Calculated properties

Cu2WO4 (P-1) was studied in HSE06, where its net magnetization equals 0.00 μB per atom.